Calculated properties

DFT-LDA gives tetragonal SnIn2Mg9 (P4/mmm) a density of states within about 0.4 eV of the Fermi level of 0.370 states/eV per atom.
r²SCAN gives a neutral Zr interstitial in HfZr3 (Pmm2) (32-atom cell) a density of states within about 0.4 eV of the Fermi level of 1.016 states/eV per atom.
r2SCAN+rVV10 gives a neutral Al-on-Sn antisite defect (Al_Sn) (4-fold site) in tetragonal Sn3AlIr4La2 (P-4m2) (30-atom host supercell) a density of states within about 0.4 eV of the Fermi level of 0.559 states/eV per atom.
GGA-PBEsol predicts that a neutral Mo-on-Al antisite defect (Mo_Al) (next to 10 Mo and 2 Nb) in tetragonal Al4Mo9Nb3 (P-4m2) (32-atom host supercell) has a density of states within about 0.4 eV of the Fermi level of 0.537 states/eV per atom.
r2SCAN+rVV10 gives AlV2C MAX phase (P63/mmc) a density of states within about 0.4 eV of the Fermi level of 0.540 states/eV per atom.
r2SCAN+SOC gives a S-for-Se substitution (S_Se) in tetragonal Nb5Se4 (I4/m) (1/12 substitution) a density of states within about 0.4 eV of the Fermi level of 0.524 states/eV per atom.
r2SCAN+SOC gives tetragonal Cu4AgLa2Ge3 (P-4m2) a density of states within about 0.4 eV of the Fermi level of 0.382 states/eV per atom.
r2SCAN+rVV10 gives hexagonal Ni13CoGe2 (P-6m2) a density of states within about 0.4 eV of the Fermi level of 1.024 states/eV per atom, a spin polarisation near the Fermi level of -62.19 % and a largest spin moment on one atom of 2.120 μB.
optB86b-vdW predicts that a neutral vacant C site (Va_C) in hexagonal CuNb2C (P63/mmc) (32-atom host supercell) has a density of states within about 0.4 eV of the Fermi level of 0.698 states/eV per atom.
HSE predicts that a Hf-for-Ti substitution (Hf_Ti) in cubic Ti3Si (Pm-3n) (1/24 substitution) (remark: doubtful: the cells may differ in a second way, such as a distortion that only some of them made, so their differences needn't come from the stated change) has a density of states within about 0.4 eV of the Fermi level of 0.959 states/eV per atom.
r2SCAN+D3(BJ) predicts that a S-for-Se substitution (S_Se) (site 2 of 6) in trigonal Zr3HfSe6Te2 (P3m1) (1/24 substitution) has a density of states within about 0.4 eV of the Fermi level of 0.160 states/eV per atom.
GGA-PBEsol gives a Mg-for-Zr substitution (Mg_Zr) (site 1 of 4) in trigonal Zr5Te6 (P-3m1) (1/15 substitution) a density of states within about 0.4 eV of the Fermi level of 0.663 states/eV per atom.
DFT-LDA gives a Cr-for-Mo substitution (Cr_Mo) in tetragonal MoTi2Si2 (P4/mbm) (1/6 substitution) a density of states within about 0.4 eV of the Fermi level of 0.550 states/eV per atom.
GGA-PBEsol gives a neutral Hf vacancy in Hf2Zr5C7 (R-3m) (42-atom cell) a density of states within about 0.4 eV of the Fermi level of 0.273 states/eV per atom.
OFR2 gives a neutral H interstitial in Zr2NbSi2 (P4/mbm) (30-atom cell) a density of states within about 0.4 eV of the Fermi level of 0.429 states/eV per atom.
r²SCAN gives a Cd-for-Mg substitution (Cd_Mg) in hexagonal Ga2Cu3Mg (P63/mmc) (1/6 substitution) a density of states within about 0.4 eV of the Fermi level of 0.278 states/eV per atom.